Calculated properties

Compound	Space group	Case	Theory	Calculated largest spacing between adjacent energy levels near the Fermi level [eV]	Calculated electronic gap between occupied and empty levels [eV]	lab value
ordered Sn₀.₂Si₀.₈C	P3m1	Hᵢ[0] defect, 40-atom cell	DFT-LDA	0.748	0.000	-
ordered GaAs₀.₅Sb₀.₅	Pmm2	Sn(As) defect (site 3 of 3), 8.33% Sn	r2SCAN+D3(BJ)	0.306	0.000	undoped GaAs0.5Sb0.5 (alloy, F-43m): band gap = 0.81 eV
Mg₃Cd₂ZnSe₆	Cm	-	HSE03	2.379	2.379	-
moissanite-6H (SiC)	-	-	GFN1-xTB (tight binding)	2.270	2.270	band gap = 3.02 eV (6H, indirect)